We ran r2SCAN+rVV10 on the ligand transfer F* + Ga(CH3)3 → CH3* + GaF(CH3)2, which hands CH3 to a top Sn atom (originally bonded to 6 F) on SnF4(001) (1.65 nm² surface cell) and found that its Bader charge on the reacting Sn atom in the transition state is 2.80 e, its Bader charge on the reacting F atom in the transition state is -0.71 e, its Bader charge on the reacting Ga atom in the transition state is 1.38 e and its Bader charge on the reacting C atom in the transition state is -0.48 e.